## trigonal In2P3Tl (space group P3m1, trigonal)
PBEsol results
remark: without LO-TO splitting
top zone-centre optical mode: 321 cm^-1

## hexagonal ordered GaTe0.5Se0.5 (space group P-6m2, hexagonal)
PBEsol+D3(BJ) results
remark: without LO-TO splitting
top zone-centre optical mode: 307 cm^-1